| Formula | Symmetry | System | Functional | Remark | Result |
|---|---|---|---|---|---|
| VZr2TiN4 | Cmmm | - | AM05+SOC | - | electronic density of states near the Fermi level (within about 0.2 eV) 0.469 states/eV per atom; maximum site-projected spin moment 1.243 Bohr magnetons; largest absolute orbital contribution to an atom's magnetic moment 0.022 Bohr magnetons |
| ScZrMo4 | F-43m | - | DFT-PBEsol | - | electronic density of states near the Fermi level (within about 0.2 eV) 0.730 states/eV per atom; Hill shear modulus 61.97 GPa; Hill Young's modulus EH 167.5 GPa; C11 257.1 GPa; C12 153.1 GPa; C44 69.68 GPa |
| tetragonal Al2PtMo | P4/mmm | - | DFT-HSE06 | - | electronic density of states near the Fermi level (within about 0.2 eV) 0.433 states/eV per atom; ⟨vF⟩ 3.242 10⁵ m/s; Poisson's ratio from the Hill-averaged bulk and shear moduli 0.316; aggregate compressional wave velocity VP 5.592 km s⁻¹; transverse elastic wave velocity in the polycrystal 2.900 km s⁻¹; elastic-constant Debye temperature TD 395.5 K |
| tetragonal AgRhMg4 | P4/mmm | - | N12 | - | electronic density of states near the Fermi level (within about 0.2 eV) 0.296 states/eV per atom; Hill shear modulus 36.18 GPa; Hill Young's modulus EH 92.07 GPa; C11 101.6 GPa; C12 61.76 GPa; C13 54.83 GPa |
| Y3AgAl3Si2 | P-62m | - | r²SCAN+SOC | doubtful | electronic density of states near the Fermi level (within about 0.2 eV) 0.468 states/eV per atom |
| orthorhombic AlNi4La | Cmmm | - | HSE12s+SOC | - | electronic density of states near the Fermi level (within about 0.2 eV) 0.273 states/eV per atom |
| trigonal AlIr | P3m1 | - | DFT-PBEsol | - | electronic density of states near the Fermi level (within about 0.2 eV) 0.624 states/eV per atom; directionally averaged bare plasma frequency 5.325 eV; in-plane Drude plasma frequency 5.915 eV; bare c-axis plasma frequency ωp,c 3.887 eV; orientationally averaged ρλ figure of merit 9.438 10⁻¹⁶ Ω m²; ρ0λ within the basal plane 7.751 10⁻¹⁶ Ω m² |
| tetragonal Au2ZrHf | P4mm | - | DFT-HSE06 | - | electronic density of states near the Fermi level (within about 0.2 eV) 0.416 states/eV per atom; ⟨vF⟩ 5.357 10⁵ m/s |
| CaCu | Cmcm | on the lattice of CaAu | DFT-r2SCAN | - | electronic density of states near the Fermi level (within about 0.2 eV) 0.519 states/eV per atom; ⟨vF⟩ 5.869 10⁵ m/s |
| cubic InIr2Ta | Fm-3m | - | DFT (LDA) | - | electronic density of states near the Fermi level (within about 0.2 eV) 1.283 states/eV per atom; ⟨vF⟩ 2.448 10⁵ m/s |
| Pb4CGe3 | P-4m2 | - | DFT-HSE06 | - | electronic density of states near the Fermi level (within about 0.2 eV) 0.208 states/eV per atom |
| tetragonal AlAgSr2 | P4/mmm | - | DFT-HSE06 | doubtful | electronic density of states near the Fermi level (within about 0.2 eV) 0.727 states/eV per atom |
| tetragonal WNb2 | I4/mmm | - | mBEEF | - | electronic density of states near the Fermi level (within about 0.2 eV) 0.910 states/eV per atom; ⟨vF⟩ 5.523 10⁵ m/s |
| CaF2-type FeSi2 | - | +0.5% isotropic strain within the (111) plane | HSEsol | - | electronic density of states near the Fermi level (within about 0.2 eV) 0.663 states/eV per atom; ⟨vF⟩ 5.408 10⁵ m/s; energy relative to the unstrained structure 0.090 meV/atom; avg. in-plane stress (+ = tension) 0.393 GPa |
| cubic AgCu4Y | F-43m | at the lattice parameters of YPd4Ag | r²SCAN+D3(BJ) | - | electronic density of states near the Fermi level (within about 0.2 eV) 0.642 states/eV per atom |
| cubic WNb | Pm-3m | - | DFT-r2SCAN | - | electronic density of states near the Fermi level (within about 0.2 eV) 0.639 states/eV per atom; ⟨vF⟩ 7.687 10⁵ m/s; directionally averaged bare plasma frequency 8.247 eV; orientationally averaged ρλ figure of merit 6.819 10⁻¹⁶ Ω m²; E − E(Cmmm) 5.28 meV/atom |